DFT results

r2SCAN+rVV10 run on clean Ta(110), Cl atom (bonded to 4 Ta of the surface) of reacted MoCl5 (split into Mo (on Ta) and 5 × Cl (on Ta)), surface concentration Γ = 0.81 nm⁻² (remark: other products may be lower) finished: min. Cl-Ta bond length (to surface) = 2.50 angstrom, max. Cl-Ta bond length (adsorbate-substrate) = 2.94 angstrom, perpendicular height above the outermost heavy atom of the adsorbate-free substrate = 1.9 angstrom